Calculated properties

Formula & Space group & Method & Reflectance (450 nm) [%] & Reflectance (550 nm) [%] & Reflectance (633 nm) [%] & Reflectance (650 nm) [%] \\
\hline
Ag2La3Ru & P2/m & r2SCAN & 53 & 57 & 54 & 54 \\
AgBr4Fr2 & I4/mmm & r2SCAN+rVV10 & 5 & 6 & 9 & 8 \\
AgCLa2Mn & P4/mmm & r2SCAN & 40 & 48 & 44 & 43 \\
Au2MnRh & P4/mmm & r2SCAN & 58 & 62 & 59 & 59 \\
GaSe3Te4Y8 & R-3m & r2SCAN+rVV10 & 25 & 28 & 35 & 37 \\
LaSn2Te4 & Cmcm & r2SCAN+rVV10 & 48 & 49 & 49 & 48 \\
Au4Pd3Y & Immm & r2SCAN & 52 & 52 & 51 & 51 \\
α-CeIr2Si2 & - & r2SCAN & 46 & 51 & 51 & 51 \\
Ni2PdPtV & P2_1/m & r2SCAN & 69 & 70 & 69 & 69 \\
CaIrZn11 & C2/m & r2SCAN & 59 & 63 & 67 & 69 \\
La4Rh3Ga & Pmm2 & r2SCAN & 52 & 55 & 54 & 54 \\
Al5FeIr4 & P4/mmm & r2SCAN & 40 & 45 & 46 & 47 \\
C2Hf3NbSn2 & P3m1 & r2SCAN & 47 & 46 & 47 & 48 \\
Dy4Ga12Ni & Im-3m & r2SCAN & 65 & 65 & 64 & 63 \\
ZrMo & Imma & r2SCAN & 56 & 56 & 56 & 57 \\
HfPScSe & R3m & r2SCAN & 32 & 36 & 47 & 49 \\
CuPdPtSe4 & Imma & r2SCAN & 48 & 52 & 48 & 48 \\
AuTh2 & I4/mcm & r2SCAN & 71 & 75 & 74 & 74 \\
MgPRu & Pnma & r2SCAN & 44 & 42 & 45 & 45 \\
Y2Rh4Ge3Sb & P-4m2 & r2SCAN & 41 & 48 & 55 & 55 \\
Ca3Ge4La3 & Amm2 & r2SCAN & 48 & 48 & 48 & 47 \\
FLa5P4 & I4 & r2SCAN+rVV10 & 30 & 28 & 25 & 23 \\
As4Cu4Sr3 & P-3m1 & r2SCAN & 31 & 41 & 35 & 33 \\
Yb4Rh7Sb6 & Im-3m & r2SCAN & 48 & 53 & 53 & 53 \\